DFT results

Crystal	Space group	Case	Functional	Remark	Energy relative to the P3m1 order with 33% unlike pairs [meV/atom]
Bi1 Ge1 Li1 Se3	Pm	-	MS1	doubtful: it includes the strain energy of another functional's geometry	5.192
FeCoRuGe	R3m	-	DFT-r2SCAN	doubtful	6.099
InAlBAs3	P3m1	P3m1 order with 50% unlike pairs	DFT-r2SCAN	-	-36.01
Pt3 S3 Se1 Te2	P3m1	P3m1-type order, 0% pairs of dissimilar atoms	HSE06+D3(BJ)	doubtful: it includes the strain energy of another functional's geometry	11.20
Ga3PAsSb	P3m1	P3m1 order with 17% unlike pairs	r2SCAN-L	doubtful: it includes the strain energy of another functional's geometry	-1.311
Zr3S2Se2Te2	P-3m1	P-3m1 order with 17% unlike pairs	TM	doubtful: it includes the strain energy of another functional's geometry	1.565